DFT results

At the r²SCAN+D3(BJ) level, rhombohedral Cl2F2La2Se (R-3m) shows a volume per atom of 23 Å³/atom.